Formula, Space group, Case, Functional, Remark, Result, experimental value
ordered WSe1.5Te0.5, Pmn2_1, -, PBE+D3(BJ), -, lattice parameter a 3.333 angstrom; unit cell dimension b 13.16 angstrom; lattice parameter c 5.761 angstrom; density 9.625 g/cm3; mean nearest-neighbour (NN) spacing 2.568 angstrom, -
h-BN, P63/mmc, -, LDA, doubtful: it includes the strain energy of another functional's geometry, heat of formation -1.73 eV per atom, "formation enthalpy = -60.2 kcal/mol (hexagonal, 298 K, fluorine combustion calorimetry)"
NiKAs3O9, P-6c2, -, PBE+U, -, heat of formation -1.70 eV per atom, -
Fe6PtNi, P4/mmm, -, MACE-MPA-0 (machine-learned potential), -, cell volume per atom 12.5 A^3/atom, -
W3S5Se, -, "sheet, +1.5% uniaxial strain along a shortest lattice vector", PBEsol, doubtful, ionisation energy 5.51 eV, -
RuAl, Pm-3m, keeping the AlNi lattice, r2SCAN, without LO-TO splitting, highest optical phonon frequency at Γ 405 1/cm, -
ordered W0.5Mo0.5Te2, -, two-dimensional crystal, RPBE, -, conduction band minimum below the vacuum level 3.69 eV, -
Ge2ZrHfO6, P4/mmm, -, SevenNet-0 (machine-learned potential), -, heat of formation -2.07 eV per atom, -